Computed values

Crystal & Space group & Functional & Density of states within about 0.4 eV of the Fermi energy [states/eV per atom] \\
\hline
TaV$_{5}$C$_{6}$ & No. 12 & HSE06 & 0.403 \\